Simulation summary

## a single Ag adatom on Cu(111)
DFT (PBEsol) results
remark: the same calculation in r2SCAN+rVV10 missed its lab check on barriers
hopping diffusion barrier E_hop along the lowest-barrier direction: 0.044 eV

## adsorbed Ni monomer on Ru(0001) with a complete H adlayer occupying the threefold fcc sites
r²SCAN+rVV10 results
remark: this method missed its lab check on barriers
hopping diffusion barrier E_hop along the lowest-barrier direction: 0.398 eV